Computed values

Compound	Case	Method	Remark	Spring constant for stretching between hydrogen and the closest phosphorus atom [eV/Å²]	Spring constant for stretching between hydrogen and the closest aluminum atom [eV/Å²]	H–Al stretching force constant for the 2nd to 3rd nearest Al atoms [eV/Å²]	k_stretch(H–Al) for the 4th nearest Al [eV/Å²]	Bond-stretching force constant between hydrogen and its 2nd closest phosphorus atom [eV/Å²]
B3 AlP	H(i), defect charge of +1	r²SCAN	rough, as an atom is too loosely held to be harmonic	16.9	1.2	0.2	0.2	0.5